cubic YHfIrZn (F-43m) | r2SCAN | electronic DOS in a window of about ±0.2 eV centered on the Fermi energy 0.500 states/eV per atom | ⟨v<sub>F</sub>⟩ 3.995 10⁵ m/s | direction-averaged Drude plasma frequency 3.492 eV | ρ<sub>0λ</sub> averaged over transport directions 17.32 10⁻¹⁶ Ω m²